Calculated properties

1. reaction Ir(Me-amd)(CO)2* + O* → Ir(Me-amd)(CO)* + CO2* on Ir(111) precovered with 7.4 O per nm², 1.61 nm² cell, Me-amd: N,N'-dimethylacetamidinate: r²SCAN+rVV10//rev-vdW-DF2 (remark: the same calculation in rev-vdW-DF2 missed its lab check on clean surfaces' barriers; the barrier may be too high, as the path starts above the reactants' lowest state; the barrier may be too low, as DFT didn't follow the whole path; DFT didn't follow the whole path) activation barrier from the separately adsorbed reactants 1.87 eV
2. reaction Zr(CH3O)(MeCp)2(CH3)* + H* → Zr(CH3O)(MeCp)(CH3)* + MeCpH* on Al-terminated D023-ZrAl3(110), MeCpH: 1-methylcyclopentadiene: RPBE//rev-vdW-DF2 (remark: the path may rise further; only an estimate, as no saddle converged) activation barrier from the separately adsorbed reactants 1.95 eV
3. reaction RuCp2* + O* → Ru(cyclo[CCHCHCHCH])(Cp)* + OH* on Ru(10-15) precovered with 8.9 O per nm², 1.69 nm² cell: rev-vdW-DF2 (remark: this method missed its lab check on clean surfaces' barriers; the layer rearranges into a higher form than its reference, and a lower one may exist; an adsorbate's ring lies on the surface, and has nearly left its metal; the layer rearranges into a lower form than its reference; the layer has a lower arrangement that the search missed; the barrier may be far too high, as the path may not begin at the reactant's lowest pose; the search may have missed a lower arrangement of the layer) activation barrier from the separately adsorbed reactants 1.47 eV
4. reaction HI* + O* → OH* + I* on Sc/Si-terminated ScSi(010) (axes c < a < b): rev-vdW-DF2 (remark: this method missed its lab check; the top lies below the separated reactants or products) activation barrier from the separately adsorbed reactants -0.02 eV